Within r2SCAN meta-GGA, Au₂IrMg₅ in No. 55 is found to have an Ir 5d projected DOS at the Fermi level (states/eV per Ir atom) of 0.32 and an Au 5d projected DOS at the Fermi level (states/eV per Au atom) of 0.026. Within r2SCAN+rVV10, Tl₂Rb₃S₄ in No. 15 is found to have a Tl 6s projected DOS at the Fermi level (states/eV per Tl atom) of 0.51, a Tl 6p projected DOS at the Fermi level (states/eV per Tl atom) of 0.069 and a S 3p projected DOS at the Fermi level (states/eV per S atom) of 0.47. Cr₅SrS₈ in No. 8 was studied in r2SCAN meta-GGA, where its Sr 4d projected DOS at the Fermi level (states/eV per Sr atom) equals 0.080, its Cr 3d projected DOS at the Fermi level (states/eV per Cr atom) equals 0.50 and its S 3p projected DOS at the Fermi level (states/eV per S atom) equals 0.11. Within r2SCAN meta-GGA, Y₅PS₅ in No. 12 is found to have an Y 4d projected DOS at the Fermi level (states/eV per Y atom) of 0.49, a P 3p projected DOS at the Fermi level (states/eV per P atom) of 0.060 and a S 3p projected DOS at the Fermi level (states/eV per S atom) of 0.048. Within r2SCAN meta-GGA, Pt₃IrLa₂As₄ in No. 115 is found to have a La 5d projected DOS at the Fermi level (states/eV per La atom) of 0.24, a La 4f projected DOS at the Fermi level (states/eV per La atom) of 0.052, an Ir 5d projected DOS at the Fermi level (states/eV per Ir atom) of 0.88, a Pt 5d projected DOS at the Fermi level (states/eV per Pt atom) of 0.20, an As 4s projected DOS at the Fermi level (states/eV per As atom) of 0.026 and an As 4p projected DOS at the Fermi level (states/eV per As atom) of 0.17. ordered In₀.₄Ga₀.₆ in No. 166 was studied in r2SCAN meta-GGA, where its In 5s projected DOS at the Fermi level (states/eV per In atom) equals 0.10, its In 5p projected DOS at the Fermi level (states/eV per In atom) equals 0.23, its Ga 4s projected DOS at the Fermi level (states/eV per Ga atom) equals 0.079 and its Ga 4p projected DOS at the Fermi level (states/eV per Ga atom) equals 0.27. Within r2SCAN meta-GGA, Cu₅Y₄La in No. 123 is found to have a La 5d projected DOS at the Fermi level (states/eV per La atom) of 1.18, a La 4f projected DOS at the Fermi level (states/eV per La atom) of 0.11, an Y 4d projected DOS at the Fermi level (states/eV per Y atom) of 0.71 and a Cu 3d projected DOS at the Fermi level (states/eV per Cu atom) of 0.098. Within r2SCAN meta-GGA, Mo₂WNb₃ in No. 74 is found to have a Nb 4d projected DOS at the Fermi level (states/eV per Nb atom) of 0.37, a W 5d projected DOS at the Fermi level (states/eV per W atom) of 0.52 and a Mo 4d projected DOS at the Fermi level (states/eV per Mo atom) of 0.51. Within r2SCAN meta-GGA, PtNi₂Sc₅ in No. 140 is found to have a Sc 3d projected DOS at the Fermi level (states/eV per Sc atom) of 1.24, a Ni 3d projected DOS at the Fermi level (states/eV per Ni atom) of 0.43 and a Pt 5d projected DOS at the Fermi level (states/eV per Pt atom) of 0.16. Within r2SCAN meta-GGA, LaMgNiSn2 in P4/nmm is found to have a La 5d projected DOS at the Fermi level (states/eV per La atom) of 0.46, a La 4f projected DOS at the Fermi level (states/eV per La atom) of 0.080, a Ni 3d projected DOS at the Fermi level (states/eV per Ni atom) of 0.54, a Sn 5s projected DOS at the Fermi level (states/eV per Sn atom) of 0.034 and a Sn 5p projected DOS at the Fermi level (states/eV per Sn atom) of 0.29. Within r2SCAN+rVV10, TiCr₂K₂Te₆ in No. 12 is found to have a Cr 3d projected DOS at the Fermi level (states/eV per Cr atom) of 0.031, a Ti 3d projected DOS at the Fermi level (states/eV per Ti atom) of 0.67, a Te 5s projected DOS at the Fermi level (states/eV per Te atom) of 0.001 and a Te 5p projected DOS at the Fermi level (states/eV per Te atom) of 0.015. Within r2SCAN meta-GGA, CaMgZn in P4/nmm is found to have a Ca 3d projected DOS at the Fermi level (states/eV per Ca atom) of 0.64 and a Zn 3d projected DOS at the Fermi level (states/eV per Zn atom) of 0.004.